Computed values

We ran DD-RSH-CAM on Ti on the C site in 4H-SiC (lattice site of multiplicity 2 and Wyckoff letter b, bonded to 4 Si, bond lengths averaging 1.88 Å) (remark: this method missed its lab check on levels) and found that its zero phonon line (hole capture at charge +1) is 1.67 eV, its relaxation energy (hole capture at charge +1) is 0.32 eV, its mean phonon energy (hole capture at charge +1) is 82 meV, its lower bound on the Huang Rhys factor (hole capture at charge +1) is 3.9, its classical barrier to nonradiative capture (hole capture at charge +1) is 1.44 eV and its emission peak if radiative (hole capture at charge +1) is 1.35 eV.

We ran DD-RSH-CAM on K on Y's site in cubic Y2O3 in Ia-3 (on the 8a site with 6 O neighbours at a mean 2.28 Å) and found that its zero phonon line (electron capture at charge -1) is 4.62 eV, its relaxation energy (electron capture at charge -1) is 1.42 eV, its mean phonon energy (electron capture at charge -1) is 48 meV, its lower bound on the Huang Rhys factor (electron capture at charge -1) is 29.6, its classical barrier to nonradiative capture (electron capture at charge -1) is 1.81 eV and its emission peak if radiative (electron capture at charge -1) is 3.20 eV.

We ran DFT-HSE06 on H on Ge's site in GeSi3 in P-4m2 (an ordered alloy) (remark: may be too deep; this method missed its lab check on levels) and found that its zero phonon line (hole capture at charge -1) is 0.63 eV, its relaxation energy (hole capture at charge -1) is 0.26 eV, its mean phonon energy (hole capture at charge -1) is 27 meV, its lower bound on the Huang Rhys factor (hole capture at charge -1) is 9.9, its classical barrier to nonradiative capture (hole capture at charge -1) is 0.13 eV and its emission peak if radiative (hole capture at charge -1) is 0.37 eV.

We ran r2SCAN+rVV10 with HSE06 band edges on As in an interstitial position in molybdenite (MoS2) in P63/mmc (remark: a lower state may be missing) and found that its zero phonon line (hole capture at charge 0) is 0.82 eV, its relaxation energy (hole capture at charge 0) is 0.08 eV, its mean phonon energy (hole capture at charge 0) is 25 meV, its lower bound on the Huang Rhys factor (hole capture at charge 0) is 3.3, its classical barrier to nonradiative capture (hole capture at charge 0) is 1.71 eV and its emission width at 300 K (hole capture at charge 0) is 0.16 eV.

We ran r2SCAN with HSE06 band edges on As in an interstitial position in ZnInGaO4 in R3m (remark: a lower state may be missing) and found that its zero phonon line (hole capture at charge +1) is 2.15 eV, its relaxation energy (hole capture at charge +1) is 0.88 eV, its mean phonon energy (hole capture at charge +1) is 53 meV, its lower bound on the Huang Rhys factor (hole capture at charge +1) is 16.6, its classical barrier to nonradiative capture (hole capture at charge +1) is 0.46 eV and its emission width at 300 K (hole capture at charge +1) is 0.58 eV.

When Zn in an interstitial position in GaAl7N8 in Cm (atomically ordered alloy) is calculated with r2SCAN with HSE06 band edges (remark: a lower state may be missing), the zero phonon line (hole capture at charge 0) is 3.56 eV, the relaxation energy (hole capture at charge 0) is 0.94 eV, the mean phonon energy (hole capture at charge 0) is 69 meV, the lower bound on the Huang Rhys factor (hole capture at charge 0) is 13.7, the classical barrier to nonradiative capture (hole capture at charge 0) is 1.81 eV and the emission width at 300 K (hole capture at charge 0) is 0.64 eV.

When Hf on the Si site in sinoite (Si2ON2) is calculated with r2SCAN with HSE06 band edges, the zero phonon line (hole capture at charge -2) is 5.11 eV, the relaxation energy (hole capture at charge -2) is 2.37 eV and the emission width at 300 K (hole capture at charge -2) is 0.93 eV.

When Fe on the Al site in ScAl7N8 in Cm (atomically ordered alloy, substitution at the 2a Wyckoff site, 4 neighbouring N atoms, average site–N distance 1.91 Å) is calculated with DFT-HSE06 (remark: this method missed its lab check on levels), the zero phonon line (hole capture at charge -1) is 3.19 eV, the relaxation energy (hole capture at charge -1) is 0.71 eV, the mean phonon energy (hole capture at charge -1) is 78 meV, the lower bound on the Huang Rhys factor (hole capture at charge -1) is 9.1, the classical barrier to nonradiative capture (hole capture at charge -1) is 2.15 eV and the emission peak if radiative (hole capture at charge -1) is 2.48 eV.